Simulation summary

Compound & Space group & System & Functional & Remark & Result \\
\hline
monoclinic HfO2 & P21/c & vacancy on O's site, fourfold O site, charge +2 & hybrid DFT (HSE06) & a lower structure may have been missed; this charge state may not be the stable one & d(vacancy–O) for the 3rd closest O 2.45 Å; radial distance r from the vacancy to its 4th nearest oxygen atom 2.48 Å \\
cyclo[CCCHCHCH] adsorbed on Al/Sc-terminated Al3Sc(111) & - & - & rev-vdW-DF2 & - & nearest-neighbour C_ads–Al_surf distance 1.97 Å; nearest-neighbour C_ads–Sc_surf distance 2.34 Å; longest intra-adsorbate C-C bond length 1.45 Å; internal C-H bond length of the adsorbate 1.09 Å \\
adsorbate-free Rh(111) & - & B atom (in BCl2; bonded to 2 Cl, and to 2 Rh of the surface) of reacted BCl3 (split into BCl2 (on Rh) and Cl (on Rh)), coverage 1.01 per nm² & RPBE ΔSCF on r2SCAN+rVV10 geometries & its lab check passed, but had no case like this; other products may be lower & E$_B$(B 1s) (E$_F$ = 0, calibrated to one experimental line) 190.23 eV \\
lone Co ad-atom directly on GaN(10$\bar{1}$0), with no layer in between & - & unreacted with the surface & rev-vdW-DF2 & the same calculation in r2SCAN+rVV10 missed its lab check & adatom adsorption energy vs. free atom, sign chosen so that positive means bound 2.56 eV \\
α-cristobalite SiO$_2$(101) surface with 4.9 single silanol groups per nm² & - & band of the bend of OH bonded to Si (mixed with the motion of the slab's own bonds; Si-O stretch of OH bonded to Si; 2 modes per cell) at the reacting site before the step O-H* + Ru(EtCp)(dmpd) → O-Ru(EtCp)* + Hdmpd (dmpd = 2,4-dimethylpentadienyl), 1.6 nm² cell & rev-vdW-DF2 & not checked against measurements & IR intensity per cell with the field normal to the surface 11 km/mol \\
Cl impurity at the bcc-Mo Σ19(116)[1$\bar{1}$0] STGB & - & one solute atom per 0.61 nm² & DFT (r2SCAN) & this method missed its lab check & min E$_{seg}$ vs. substitutional solute in bulk Mo (E$_{seg}$ < 0: segregation favored) -3.20 eV \\
single P-for-Si substitution 1.6 Å under the mixed Ni–Si termination of NiSi(010) & - & axes b < a < c & rev-vdW-DF2 & this method missed its lab check on pure metals & ΔE for host + PH$_3$(g) → host with P in place of one Si + 3/2 H$_2$(g) + Si(s) -0.31 eV; segregation energy E$_{seg}$ with respect to the same type of site at a depth of 5.0 Å (negative if this site is favoured) -0.12 eV \\
isolated neutral Rb–Tl atom pair & - & lowest electronic state found, spin-unrestricted & scalar-relativistic r2SCAN & - & ⟨S²⟩(R = 0.35 Å) 2.01; ⟨S²⟩(R = 0.4 Å) 6.01; ⟨S²⟩(R = 0.45 Å) 6.01; ⟨S²⟩(R = 0.5 Å) 6.01; ⟨S²⟩(R = 0.6 Å) 6.01; ⟨S²⟩(R = 0.7 Å) 2.03 \\
ZnInGaO4 & R3m & Bi on Zn's site, with the pure elements as reservoirs & hybrid DFT (HSE06) & not checked against measurements & formation energy ΔE$_f$ with the Fermi level at the center of the bandgap 1.47 eV; energetically most favorable charge state, Fermi level halfway between VBM and CBM 1 e; defect formation energy at the valence band maximum (q = +3) -2.06 eV; defect formation energy at the valence band maximum (q = +2) -1.17 eV; defect formation energy at the valence band maximum (q = +1) -0.05 eV \\
attack of HF$_2$⁻ on Si(OH)$_3$-CH$_2$SiH$_3$ (a cluster representing SiC or SiCO) with Si–C cleavage in water & - & no further explicit waters, etchant at 1 mol/L, associative path & PBE0-D3(BJ)/SMD//B3LYP-D4 & this method missed its lab check; B3LYP-D4 and ωB97M-V disagree, so the saddle may be misplaced; with so few waters the separated reactants lie too high, so the etchant seems too reactive & Gibbs free energy barrier at 25 °C (largest rise from the reactants or any preceding minimum) 124.5 kJ/mol; log10 of the Eyring rate constant per bond (s⁻¹) at 25 °C and 1 M etchant -9.0 \\
second transition state in the aqueous cleavage of the Sn-O bond of Sn(OH)3-OGa(OH)2(H2O) (a cluster model of an oxide of In, Ga, Zn or Sn, such as IGZO or ITO) by H2O2 (keeping its O-O bond) & - & 3 further explicit waters, etchant at 1 mol/L, a path on which the metal first binds the new group; at this point: 2 H transfers & B3LYP-D4/C-PCM & - & Sn-O bond distance (bond to the leaving group) 2.003 Å; magnitude of the imaginary wavenumber 620 cm⁻¹ \\
removal of one bromine atom from an isolated ZrOBr molecule to leave ZrO & - & - & CCSD(T)//ωB97X-D3(BJ) & not checked against measurements; some of this molecule's thresholds have a large triples correction; a ground state's spin is unsure & bond dissociation energy at 0 K 4.07 eV \\
RuAl(110) (clean surface) & - & Cl atom (bonded to Al and 2 Ru of the surface) of reacted BCl3 (split into BCl2 (on Ru) and Cl (on Al and Ru)), coverage 1.00 per nm² & PBEsol ΔSCF on r2SCAN+rVV10 geometries & its lab check passed, but had no case like this; other products may be lower & E$_B$(Cl 2p3/2) (E$_F$ = 0, calibrated to one experimental line) 198.98 eV \\
amorphous In-Ga-Zn oxide (In:Ga:Zn = 2:2:1) & - & In atom (bonded to 5 O and 1 H; to 5 O without the defect; 1.90 Å from the defect) at interstitial H (charge -1; as H on metal; nearest metals In at 1.8 Å, In at 1.9 Å, Ga at 2.7 Å, Ga at 3.2 Å and In at 3.4 Å) & DFT (r2SCAN) & such values missed their lab check, which had only other elements; a learned potential made the glass; usually not the lowest form at this charge & ¹¹⁵In NQCC (C_Q) 193 MHz; quadrupolar asymmetry 0.58 \\
sapphire (aluminum(III) oxide) & - & Cr$_{Al}$ center, net spin 2 μB at charge +1 and 3 μB at charge 0 & DFT (r2SCAN) & from an extrapolated curve; such barriers missed their lab check, and real ones can be far lower & classical hole capture barrier at charge 0 from the configuration coordinate diagram 0.00 eV \\
H-transfer step from adsorbed CH$_2$CHCCH to the Ru(10$\bar{1}$5) surface, CH$_2$CHCCH* → CH$_2$CHCC* + H* & - & - & harmonic transition-state theory on optB88-vdW//rev-vdW-DF2 & the same calculation in rev-vdW-DF2 missed its lab check on barriers & base-10 logarithm of the forward reaction rate constant in s⁻¹ at 200 °C 11.0; base-10 logarithm of the forward reaction rate constant in s⁻¹ at 300 °C 11.4; base-10 logarithm of the forward reaction rate constant in s⁻¹ at 400 °C 11.7; log10 of the backward rate constant in site⁻¹ s⁻¹ at 300 °C and unit coverages 6.7; log10 of the probability of reaction per surface impingement from the gas at 300 °C 0.0 \\